Na4LaNp3Se8 in R-3m / r²SCAN+rVV10 / zz component of the La electric-field-gradient tensor in its principal axis system 3.31 ×10²¹ V/m² / η of the EFG at La 0.00 / absolute value of eQV_zz/h at the lanthanum nucleus 16.5 MHz / max. NQR freq. (La) 3.53 MHz